Computed values

1. BaAlO₃ (Pm3̄m, cubic): MACE-MPA-0 (machine-learned potential) volume per atom 12.4 Å³ per atom
2. Pt₃Ge (I4/mcm, tetragonal), at a pressure of 3 GPa: OFR2 (remark: doubtful: the average over energy may be far from the value at the Fermi level itself, and can even change the other way) density of states within about 0.2 eV of the Fermi energy 0.252 states/eV per atom
3. Nb₃MoRu₂ (P4/mmm, tetragonal), [001] axis strained uniaxially by -0.75%: WC 589 nm reflectivity 65.77 %, optical constant n at 589 nm 4.132, imaginary refractive index (589 nm) 4.684, optical constant n at 193 nm 0.860, imaginary refractive index (193 nm) 3.012
4. Cr3Fe (Cmcm), -2.4% biaxial strain in the (001) plane: MVS (remark: doubtful) net magnetic moment μ 0.67 Bohr magnetons per atom
5. ZnTe (F4̄3m, cubic), +3.6% [110]/[001] shear strain: PBEsol+D3(BJ) directional harmonic mean hole mass ⟨1/m_h*⟩⁻¹ 0.202 m_e, total energy per atom referenced to zero strain 3.655 meV atom⁻¹, shearing stress 1.204 GPa; vs measured: unstrained ZnTe (zincblende, F-43m): hole mass = 0.6 m_e
6. Cs₂BaPb₂Te₄ (C2/m, monoclinic): r2SCAN theoretical bandgap 1.12 eV
7. C₁₂H₁₀N₂Te₂ (P1, triclinic), at a pressure of 4.5 GPa: rVV10 (remark: doubtful: the cell isn't fully relaxed) theoretical bandgap 1.18 eV
8. TlNbOBr₄ (C2, monoclinic): r2SCAN+rVV10 directional harmonic mean hole mass ⟨1/m_h*⟩⁻¹ 0.596 m_e
9. CsCuC2 (P4/mmm), on the lattice of RbCuC2: PBEsol (remark: doubtful) directional harmonic mean hole mass ⟨1/m_h*⟩⁻¹ 0.645 m_e
10. TaO₂ (I4₁/a, tetragonal), +4.5% [110]/[001] shear strain: r2SCAN directional harmonic mean hole mass ⟨1/m_h*⟩⁻¹ 2.540 m_e, total energy per atom referenced to zero strain 7.631 meV atom⁻¹, shearing stress 4.643 GPa
11. Ni₃Fe (Pmmm, orthorhombic): r2SCAN density of states within about 0.2 eV of the Fermi energy 0.764 states/eV per atom, mean Fermi velocity ⟨v_F⟩ 3.619 10⁵ m/s, spin polarization near E_F -64.30 %, G_VRH 94.92 GPa, isotropic Young's modulus in the Voigt–Reuss–Hill (VRH) scheme 247.1 GPa, largest atomic spin magnetic moment 3.069 μB; vs measured: Fe0.25Ni0.75 (Pm-3m): ordered moment = 3.1 μB (single crystal, for Fe, 300 K, atomically ordered, neutron scattering)
12. Pb₅S₆ (C2/m, monoclinic): PBEsol calculated density 7.090 g/cc, avg. NN distance r_NN 2.827 Å, lattice parameter a 7.066 Å, lattice constant b 12.20 Å, lattice constant c 7.059 Å, lattice angle β of the conventional cell 109.0 degrees